Calculated properties

r2SCAN shifted to the HSE06 gap gives orthorhombic RbF·H2O [Pnma, No. 62] an index of refraction along a at a wavelength of 589 nm of 1.42, a real part of the refractive index for E ∥ b at 589 nm of 1.44 and a refractive index nc at 589 nm of 1.42.